First-principles data

## diamond cubic Si (Fd-3m), interstitial Mn, charge +2, spin 5/2, about Td symmetry, nucleus: Si with 4 Si at 2.35 to 2.36 Å, 4.54 Å from the atom with the most spin, mean of 12 alike
DD-PBE0 on HSE06 geometries results
net spin within the atom's Voronoi cell: 0.008 electrons

## cubic Al3Sc intermetallic (Pm-3m, No. 221), F interstitial (F_i), under 1 bar of F2, if no compound forms
RPBE on rescaled r2SCAN geometries results
remark: not checked against measurements; beyond the dilute limit, so only a formal value
common logarithm of the equilibrium F-to-host atom ratio in solid solution at 100 °C: 17.7
common logarithm of the equilibrium F-to-host atom ratio in solid solution at 400 °C: 8.2
common logarithm of the equilibrium F-to-host atom ratio in solid solution at 800 °C: 3.9

## clean (0001) facet of α-phase Al2O3, ordered monolayer of the alcohol C18H38O (R-OH → RO* + H*, R = octadecyl, H* on a surface anion)
optB88-vdW on rev-vdW-DF2 geometries results
remark: not checked against measurements; a small difference, which magnifies errors
reaction energy ΔE_r per molecule inserted into the monolayer (from 2.56 to 3.41 molecules/nm², negative if downhill): -4.0 eV
reaction energy ΔE_r per molecule inserted into the monolayer (from 3.41 to 5.11 molecules/nm², negative if downhill): -3.4 eV

## MoOCl2 adsorbed on the (110) facet of tetragonal-phase MoSi2 terminated by molybdenum and silicon
rev-vdW-DF2 results
shortest Mo–Si bond length between adsorbate and surface: 2.27 Å
shortest Mo-Mo bond length at the adsorbate/surface interface: 2.75 Å
shortest Cl–Mo bond length between adsorbate and surface: 2.52 Å
shortest O–Si bond length between adsorbate and surface: 1.75 Å
shortest O–Mo bond length between adsorbate and surface: 2.12 Å
r_max(Mo–Cl), adsorbate-internal bonds: 2.69 Å

## amorphous In-Ga-Zn oxide (In:Ga:Zn = 1:1:2), O atom (bonded to 3 In and 1 Zn; 3.59 Å from the defect) at interstitial H (charge +1; as a hydroxyl; nearest metals Ga at 2.3 Å, Zn at 2.4 Å, Ga at 2.7 Å, Zn at 2.9 Å and Ga at 3.6 Å)
r2SCAN meta-GGA results
remark: not checked against measurements; a learned potential made the glass; without the cell's charged background, about 0.2 eV higher per unit of positive charge; with the core hole its sign may differ
ΔE_B(O 1s, initial state) with respect to the pristine-film O average: -0.64 eV
initial-state chemical shift of the O 1s XPS binding energy from the same atom's defect-free value: 0.07 eV

## surface reaction Ir(CH2CHCH2)2(ads) + O(ads) → Ir(CH2CHCH2)(ads) + CH2CH(CH2)O(ads) on Ir(211)
r2SCAN+rVV10//rev-vdW-DF2 results
remark: this method puts whole depositions too far uphill
ΔE_rxn (species adsorbed separately): 0.84 eV

## bond scission in a free SiCl2(OH)2 molecule to form SiCl2(OH) and OH
PBE0-D3(BJ)//ωB97X-D3(BJ) results
remark: not checked against measurements
ΔE_diss(0 K): 5.41 eV

## the gas-phase dissociative electron attachment e⁻ + AuO → Au + O⁻
CCSD(T)//ωB97X-D3(BJ) results
remark: not checked against measurements; includes a large, rough spin-orbit shift
thermodynamic threshold (T = 0 K): 0.79 eV

## neutral Zn atom interacting with a neutral La atom in vacuum, lowest electronic state found, relative to the separate atoms
scalar-relativistic MP2 results
remark: not checked against measurements
interatomic potential at 0.4 Å: 4697.3 eV
interatomic potential at 0.45 Å: 3287.1 eV
interatomic potential at 0.5 Å: 2363.3 eV
interatomic potential at 0.6 Å: 1317.2 eV
interatomic potential at 0.7 Å: 775.3 eV
interatomic potential at 0.8 Å: 461.0 eV

## α-cristobalite SiO2(101) with 4.9 Q3 silanols (single Si-OH) per nm², reaction O-Sn(NMe2)3* + H → O-Sn(NMe2)2* + HNMe2 (ligand's removal by a hydrogen atom; following O-H* + Sn(NMe2)4 → O-Sn(NMe2)3* + HNMe2; the grafted Sn is bonded to one O of the surface), 1.63 nm² cell
HSE06-D3(BJ)//r2SCAN+rVV10 with a CCSD(T) cluster correction results
remark: not checked against measurements; the surface has already gained unpaired spins
E_ads before reaction (negative = bound): -0.72 eV

## a-Ta2O5 (4.7 OH/nm²), reaction O-H* + Hf(NEtMe)4 → O-Hf(NEtMe)3* + HNEtMe (Hf(NEtMe)4 = tetrakis(ethylmethylamido)hafnium), 1.27 nm² cell
ωB97M-V//r2SCAN+rVV10 results
remark: not checked against measurements; one patch of a glass that a learned potential made; the slab has a lower form
ΔE_r for forming the adsorbed products from the non-interacting reactants: -3.02 eV
energy of the separated products relative to the separated reactants: -1.91 eV
by-product desorption energy: 1.11 eV

## the gas-phase dissociative ionization e⁻ + Al(SiCl3)Cl2 → Al(SiCl3)Cl⁺ + Cl + 2 e⁻
PBE0-D3(BJ)//ωB97X-D3(BJ) results
remark: not checked against measurements
thermodynamic threshold (T = 0 K): 12.05 eV

## the gas-phase insertion GeCl4 + SiCl2 → GeCl3SiCl3
PBE0-D3(BJ)//ωB97X-D3(BJ) results
ΔH of reaction at 298 K: -199.4 kJ/mol

## hexagonal Ru (P6_3/mmc, No. 194), Os on Ru's site at the top of the slip by 1/3[-12-10] on (10-10)
PBEsol on r2SCAN geometries results
remark: not checked against measurements
ΔE_seg (site adjacent to the fault plane, nearest position, negative = segregation favored): 0.058 eV
E_seg at the most stable site near the fault, negative for binding: -0.006 eV

## loss of one H atom from adsorbed CH3C(CH)CH2 to the surface, forming CH3C(C)CH2* and H*, on Al-terminated Al3Ta(110)
optB88-vdW//rev-vdW-DF2 results
remark: the same calculation in rev-vdW-DF2 missed its lab check
forward activation barrier from the adsorbed reactant: 0.88 eV

## clean TiN(100) surface, ordered monolayer of the alkyne C6H10 (R-C≡CH → RCC* + ½ H2, R = butyl), 3.74 molecules per nm², 1 per cell
optB88-vdW on rev-vdW-DF2 geometries results
remark: not checked against measurements; noisy by about 0.05 eV
bare-surface work function Φ_0: 3.20 eV

## antipolar orthorhombic (Pbca) Hf0.5Zr0.5O2 with Al on 6.25% of cation sites, compensating vacancies on 1.56% and uncompensated vacancies on 1.56% of O sites, stress-free, one quasi-random Hf15Zr15Al2O62 cell
DFT-LDA results
remark: not checked against measurements
shortest pseudocubic lattice parameter: 4.950 Å
median of the three pseudocubic lattice parameters: 4.997 Å
longest pseudocubic lattice parameter: 5.162 Å

## reaction Al(Me-amd)(CH3)2* → Al(Me-amd)(CH3)* + CH3* on Al-terminated RuAl(100), Me-amd: N,N'-dimethylacetamidinate
harmonic transition-state theory on optB88-vdW//rev-vdW-DF2 results
remark: the same calculation in rev-vdW-DF2 missed its lab check on barriers
log10 of the rate constant of the forward reaction in s⁻¹ at 200 °C: 6.1
log10 of the rate constant of the forward reaction in s⁻¹ at 300 °C: 7.8
log10 of the rate constant of the forward reaction in s⁻¹ at 400 °C: 9.1
log10 of the backward rate constant in site⁻¹ s⁻¹ at 300 °C and unit coverages: 5.9
base-10 logarithm of the reactive sticking coefficient at 300 °C: 0.0

## the aqueous cleavage of the Si-N bond of Si(OH)3-NHSiF3 (a cluster model of silicon nitride) by OH⁻, 3 further explicit waters, etchant at 1 mol/L, associative path
ωB97M-V/C-PCM//B3LYP-D4 results
remark: this method missed its lab check
relative Gibbs energy of the pre-reactive complex (25 °C, separated reactants as zero): -26.4 kJ/mol
Gibbs free energy of the first transition state (Si-O bond formation and H transfer) relative to the separated reactants at 25 °C: 27.6 kJ/mol
free energy of intermediate 1 (adduct) at 25 °C with respect to the separated reactants: -3.0 kJ/mol
Gibbs free energy of the second transition state (H transfer) relative to the separated reactants at 25 °C: 54.4 kJ/mol
free energy of intermediate 2 (an adduct) with respect to the isolated reactants at 25 °C: 55.0 kJ/mol
ΔG(TS3, Si–N cleavage) vs. separated reactants at 25 °C: 57.2 kJ/mol

## F-terminated wurtzite ZnO(10-10) with 11.9 F/nm², reaction Zn* + 2 F* + Hacac(g) → Zn vacancy + ZnF(acac)(g) + HF(g) at a top Zn atom (originally bonded to 4 F and 1 O), 1.34 nm² cell
RPBE//r2SCAN+rVV10 results
remark: r2SCAN+rVV10 missed its lab check on which materials etch; the surface is metastable, as it has a lower form
energy of the overall reaction per atom removed: 1.14 eV

## a-InGaZnO (In:Ga:Zn = 2:1:2), Ga atom (neighbours O at 1.84, 1.85 and 1.89 Å; nearest metal Zn at 3.09 Å; 1.8 Å from the defect) with the most spin in its sphere at an O vacancy (charge +1; the missing O was bonded to 2 In, 1 Ga and 1 Zn; nearest metals Ga at 1.8 Å, Zn at 1.9 Å, In at 2.7 Å, In at 2.7 Å and Zn at 3.3 Å)
HSE06 on r2SCAN geometries results
remark: not checked against measurements; a learned potential made the glass; this method's Ga and In couplings were 30 to 70% too small in two measured radicals; the isotropic part lacks core polarization; this form is never the stable one in HSE06
⁶⁹Ga isotropic hyperfine coupling constant: 964 MHz
⁶⁹Ga principal HFCC (smallest in magnitude): 914 MHz
⁶⁹Ga hyperfine coupling A_yy (intermediate-magnitude principal value): 915 MHz
principal value of A(⁶⁹Ga) with the largest magnitude: 1063 MHz

## monolayer Ga2Se3 in the α-In2Se3 structure, at +2% biaxial strain, in a form with sixfold metals and the middle anion moved along a lattice vector, on the polar form's lattice
r2SCAN+rVV10 results
remark: not checked against measurements
energy relative to the polar form: -3.08 meV per 5-atom cell

## low-density amorphous InGaZnO4 (5.53 g/cm³), In atom (bonded to 5 O at 2.07 to 2.49 Å), defect-free, quenched sample 7
HSE06 on r2SCAN geometries results
remark: such values missed their lab check, which had only other elements; a learned potential made the glass
¹¹⁵In nuclear quadrupole coupling constant (C_Q): 158 MHz

## rhombohedral Hf2Be17 intermetallic (R-3m, No. 166), r2SCAN structure
PBEsol + Boltzmann transport with a constant mean free path results
remark: the same calculation in r2SCAN missed its lab check
low-field Hall coefficient R_0 for H ∥ a at T = 295 K: 2.52 ×10⁻¹⁰ m³/C
ordinary weak-field Hall coefficient at 295 K with the field along the c axis (negative for electron-like carriers): 1.80 ×10⁻¹⁰ m³/C
ordinary R_H at 295 K (low-field limit, directional average, negative if electron-like): 2.28 ×10⁻¹⁰ m³/C